DFT results

| Compound | Space group | Case | Theory | Electron affinity (EA) [eV] |
|---|---|---|---|---|
| Ba4TeSe2S(110) surface | Imma, No. 74 | Ba4TeSe2S termination above Ba4TeSe2S, from the bulk band edges | HSE06 | 2.24 |
| magnesium tantalum nitride (Mg2TaN3) | Cmc21, No. 36 | (100) surface plane, Mg termination above N, from the bulk band edges | HSE06 | 1.28 |
| MgSb4Se7(0001) surface | P-3m1, No. 164 | Se termination above Sb and Se, from the bulk band edges | r2SCAN+rVV10 | 4.76 |
| Ta4Rh5Sb5 | I-4 | (312) surface, ending in Sb (out of RhSb) over Ta2Rh3Sb (out of Ta4Rh4Sb4) and RhSb, from the bulk band edges | r²SCAN | 3.57 |
| strontium titanium oxide (Sr3TiO5) | I4/mcm, No. 140 | (111) surface plane, half a plane of Sr2Ti2 termination above SrO3, from the bulk band edges | r²SCAN | -0.56 |
| C3H5LiO4 | P21/c | (10-2) surface, ending in half a plane of H over LiO, from the bulk band edges | HSE06 | 0.51 |
| cesium cadmium gold sulfide (CsCdAuS2) | Cmme, No. 67 | (111) surface plane, half a plane of Au termination above Cs, from the bulk band edges | r2SCAN+rVV10 | 1.81 |
| TiVO4 | C2/m | (001) surface, ending in O over O and Ti, from the bulk band edges | r2SCAN+U | 4.61 |
| calcium zirconium nitride (Ca4ZrN4) | P-1, No. 2 | (2-21) surface plane, CaN (out of Ca4ZrN4) termination above Ca3ZrN3 (out of Ca4ZrN4) and Ca4ZrN4, from the bulk band edges | HSE06 | 1.19 |
| BeGeN2(100) surface | Pna21, No. 33 | BeGeN2 termination above BeGeN2, from the bulk band edges | HSE06 | 1.59 |
| gallium titanium vanadium selenide (GaTi2V2Se8) | Imm2, No. 44 | (011) surface plane, Ti termination above 3 Se, from the bulk band edges | HSE06 | 4.12 |
| Cs2KFeF6 | Fm-3m | (100) surface, ending in KFeF4 over F, from the bulk band edges | r2SCAN+U | 3.04 |